Q: What does PBEsol+DMFT give for ordered Fe2Ga0.5Al2.5 (P4/mmm)?
A: The maximum dynamically screened moment of a d shell in the paramagnetic state is 0.649 μB and the largest instantaneous d-shell magnetic moment is 1.755 μB.

Q: What does PBEsol+DMFT give for Mn2FeGa (Fm-3m)?
A: The maximum dynamically screened moment of a d shell in the paramagnetic state is 2.142 μB and the largest instantaneous d-shell magnetic moment is 2.748 μB.